## Zn2Fe(PO4)2 [P-3]
r²SCAN+U results
density ρ: 3.97 g/cc
energy relative to competing phases: 5 meV/atom

## Al7ScMg5Si5N18 [P1]
r²SCAN, of the electrons alone, at long wavelengths results
refractive index: 2.070
optical birefringence: 0.048

## Hg2BO3 [C2]
r²SCAN+rVV10 results
ΔH_f: -1.21 eV/atom

## CaPb2Br6 [Immm]
DFT-r2SCAN results
net magnetic moment μ: 0.00 μ_B/atom

## SnS2 [I-42d]
r²SCAN+rVV10 results
net magnetic moment μ: 0.00 μ_B/atom

## Li3TaS4 [Pmmm]
DFT-PBE results
atomic volume: 17.7 Å³ per atom

## ScCuSrS3 [Cmcm]
r²SCAN, of the electrons alone, at long wavelengths results
refractive index: 2.614
optical birefringence: 0.295

## LuGeF7 [P212121]
DFT-HSE06 results
calculated minimum direct band gap: 8.27 eV

## YbAl3 [Pm-3m]
DFT-r2SCAN results
electrical resistivity due to phonon scattering at room temperature in the direction of highest conductivity, calculated with r²SCAN: 9.78 μΩ·cm
r2SCAN electrical resistivity anisotropy ratio (max/min): 1
phonon-limited electrical resistivity at 77 K from the Ziman formula: 1.26 μΩ·cm
phonon-limited temperature coefficient of resistivity α (r2SCAN, 300 K): 0.38 % per K
Drude mean free time of electrons at room temperature from the r2SCAN functional: 29.0 fs
unscreened plasma frequency ω_p from the r²SCAN functional: 4.15 eV

## MoBa3O6 [Fm-3m], gap: HSE06, wavelength: 589, thickness: 500
r²SCAN with independent particles and HSE06's gap, at long wavelengths results
long-wavelength refractive index (IPA): 2.11
zero-frequency birefringence at the independent-particle level: 0.000

## PbSr2Na2O5 [Cm]
DFT-r2SCAN results
net magnetic moment μ: 0.00 μ_B/atom

## ordered K0.5Na0.5NO2 [C2/m], compare: mixture
RPBE results
V_RPBE: 18.27 Å³ per atom
formation energy computed using the RPBE functional: -0.818 eV/atom

## KTeSe [P41212]
r²SCAN+rVV10 results
atomic volume: 38.5 Å³ per atom

## In3AsSe3 [R3m]
DFT-r2SCAN results
ΔH_f: -0.60 eV/atom

## AlLi3F6 [R3]
DFT-PBEsol results
static dielectric constant: 7.7

## La2WO6 [P2/c]
DFT-r2SCAN results
static dielectric constant: 24.1